## amorphous SiO2 with 4.1 OH per nm², reaction [C5H9O2]* + Ru(EtCp)2 → EtCp* + [C5H9O2]Ru(EtCp) (Ru(EtCp)2 = bis(ethylcyclopentadienyl)ruthenium) at a full inhibitor layer of pivalic acid (bound by tBuCOOH + OH* → C5H9O2* + H2O; 2.8 per nm²), less one molecule per cell,, 1.45 nm² cell, gas at 10 Pa
transition-state theory on r²SCAN+rVV10 results
remark: not checked against measurements; from a constrained structure, not a true saddle; one patch of a glass that a learned potential made; the final products' energy is unknown; the slab has a lower form; with estimated vibrations
log10 of the net rate per site in s⁻¹ at 150 °C, ignoring competing reactions: -54.7
log10 of the net rate per site in s⁻¹ at 250 °C, ignoring competing reactions: -44.9
log10 of the net rate per site in s⁻¹ at 350 °C, ignoring competing reactions: -38.2